DFT results

r2SCAN meta-GGA gives interstitial N neighboring P substituting for N in GaN (charge -1, C1 symmetry, atom: the defect's P, with 1 N and 3 Ga as neighbours) an Einstein wavenumber ν̃_E in the stiffest direction with the remaining atoms held fixed of 557 1/cm, an Einstein wavenumber along the intermediate principal axis (all other atoms fixed) of 508 1/cm and a single-atom vibrational frequency in the softest direction with all other atoms frozen of 270 1/cm.
HSE06 hybrid DFT predicts that Hg substituting for Si in zinc-blende SiGe (an ordered alloy, charge +1, spin 3/2, about Td symmetry, nucleus: Si with 4 Ge at 2.40 Å, 6.8 Å from the atom with the most spin, mean of 12 alike, the higher in isotropic coupling's size of 2 such) (remark: the ground state is unsure; probably depends on the cell's size; sensitive to the k-mesh; the isotropic part lacks core polarization) has a ²⁹Si isotropic hyperfine coupling constant of 1.12 MHz and a ²⁹Si dipolar hyperfine coupling T (A∥ = a_iso + 2T) of -0.18 MHz.
r2SCAN meta-GGA predicts that a Ga atom (bonded to 4 O; 3.33 Å from the defect) at an O vacancy (charge +2; the missing O was bonded to 2 In, 1 Ga and 1 Zn; nearest metals Ga at 2.1 Å, In at 2.3 Å, Zn at 2.6 Å, In at 3.1 Å and Zn at 3.3 Å) in a-In–Ga–Zn–O with cation ratio In:Ga:Zn = 1:2:1 (remark: not checked against measurements; a learned potential made the glass; without the cell's charged background, about 0.2 eV higher per unit of positive charge; with the core hole its sign may differ) has a Ga 1s binding energy shift in the initial-state approximation, relative to the Ga mean in the pristine film of 0.32 eV and a ΔEB(Ga 1s, initial state) with respect to the same site in the defect-free cell of 0.04 eV.
HSE06 on r2SCAN geometries predicts that a Zn atom (bonded to 5 O at 1.99 to 2.21 Å) in amorphous In-Zn mixed oxide with a molar In-to-Zn ratio of 1:5 (defect-free, quenched sample 5) (remark: such values missed their lab check; a learned potential made the glass) has a ⁶⁷Zn quadrupole coupling constant (C_Q) of 13.6 MHz.
DFT-LDA predicts that indium-doped HfO₂, monoclinic P21/c polymorph, 6.25% cation-site substitution, 1.56% of O sites vacant as compensation (clamped to the polar phase's (111) plane at -2% biaxial strain, in its own lowest orientation, one quasi-random Hf30In2O63 cell) (remark: not checked against measurements; the monoclinic phase is strongly distorted) has a relative energy with respect to the ferroelectric Pca2_1 film of 16.0 meV per formula unit.
RPBE//rev-vdW-DF2 predicts that the reaction Ni(CH2CHCH2)2(g) + 3 SiH3Cl(g) → NiSi2(s) + SiCl3CH2CHCH2(g) + CH3CHCH2(g) + 4 H2(g) (remark: this method missed its lab check, putting depositions too far uphill) has a reaction energy (electronic) of -2.50 eV, a reaction free energy at 200 °C with each gas at 1 bar of -3.45 eV, a reaction free energy at 300 °C with each gas at 1 bar of -3.65 eV and a reaction free energy at 400 °C with each gas at 1 bar of -3.85 eV.
PW6B95-D3(BJ)//ωB97X-D3(BJ) predicts that the protonolysis reaction WCl₆(g) + CH₃CH₂OH(g) → W(CH₃CH₂O)Cl₅(g) + HCl(g) (remark: the same calculation in ωB97M-V missed its lab check on transition metals' reaction enthalpies) has a reaction enthalpy ΔHr (298 K) of -59.6 kJ mol⁻¹.
DD-PBE0 on HSE06 geometries predicts that Si on Al's site next to interstitial H in theta-Al2O3 (C2/m) (charge +1, spin 1/2, on the Al site with 4 O at a mean 1.77 Å, about C1 symmetry, nucleus: O with 1 Si at 1.66 Å and 2 Al at 1.91 to 1.96 Å, 2.16 Å from the atom with the most spin) (remark: this charge is never the stable one; the sign means little, as η is near 1) has an oxygen-17 quadrupole coupling constant (QCC) of -4.04 MHz.